First-principles data

Within MACE-MPA-0 (machine-learned potential), a neutral O vacancy (4-fold site) in Ag2In2GeO6 in C2/m (33-atom cell, from the pure elements) is found to have a ΔE_f of 3.59 eV.
Within r2SCAN, a neutral missing Mo atom (v_Mo) (site 1 of 3) in Mo₅WN₆ in No. 155 (48-atom cell, from the pure elements) is found to have a ΔE_f of -1.36 eV.
Within PBEsol, neutral Mg on the Se site (Mg_Se) (6-fold site) in Y₃MgBa₃Se₈ in No. 166 (30-atom cell, from the pure elements) is found to have a ΔE_f of 6.08 eV.
A neutral native In interstitial (Inᵢ) in AlIn₂ScN₄ in No. 156 (32-atom cell, from the pure elements) was studied in SevenNet-0 (machine-learned potential), where its ΔE_f equals 5.05 eV.
Within PBEsol, a neutral Y vacancy in YCu4Ga in Cmmm (36-atom cell, from the pure elements) is found to have a ΔE_f of 3.73 eV.
A neutral La-on-In antisite in La3Rh2In3 in P31m (24-atom cell, from the pure elements) was studied in r2SCAN, where its ΔE_f equals 0.66 eV.
Within r2SCAN+SOC, a neutral Sr vacancy (12-fold site) in Sr3Zn2Sn2 in Immm (35-atom cell, from the pure elements) is found to have a ΔE_f of 3.25 eV.
Neutral Al on the In site (Al_In) (next to 4 P) in AlIn₃P₃Sb in No. 6 (32-atom cell, from the pure elements) was studied in r2SCAN, where its ΔE_f equals -0.26 eV.
A neutral missing As atom (v_As) in a sheet of Te₂As₂Se (60-atom cell, from the pure elements) was studied in PET-OMAD-S (machine-learned potential), where its ΔE_f equals 0.69 eV.
Neutral Ga on the Sn site (Ga_Sn) in SnGa₂La₅ in No. 140 (32-atom cell, from the pure elements) was studied in WC (remark: doubtful: it includes the strain energy of another functional's geometry), where its ΔE_f equals 0.99 eV.
Neutral Sr on the Mg site (Sr_Mg) in Rh₂Mg₂Sr in No. 127 (30-atom cell, from the pure elements) was studied in HSE06 (remark: doubtful: it includes the strain energy of another functional's geometry), where its ΔE_f equals 1.37 eV.
A neutral interstitial F atom (Fᵢ) in PtSn₂Se₆ in No. 162 (27-atom cell, from the pure elements) was studied in SOGGA (remark: doubtful: it includes the strain energy of another functional's geometry), where its ΔE_f equals -1.10 eV.
Within PET-MAD-S 1.6 (machine-learned potential), a neutral Hf vacancy in Hf2Zr2NbS10 in P-3m1 (45-atom cell, from the pure elements) (remark: doubtful: it includes the strain energy of another functional's geometry) is found to have a ΔE_f of 7.58 eV.
Neutral As on the Sn site (As_Sn) in cadmium tin arsenide in No. 115 (32-atom cell, from the pure elements) was studied in r2SCAN (remark: doubtful), where its ΔE_f equals 1.12 eV.
Within r2SCAN, a neutral missing Ge atom (v_Ge) (site 2 of 2) in AuSr₂Ge₃ in No. 69 (24-atom cell, from the pure elements) is found to have a ΔE_f of 1.53 eV.
Within r2SCAN+rVV10, a neutral missing Ag atom (v_Ag) (site 1 of 3) in Ag₅IrSc₆ in No. 12 (36-atom cell, from the pure elements) (remark: doubtful: it includes the strain energy of another functional's geometry) is found to have a ΔE_f of 1.12 eV.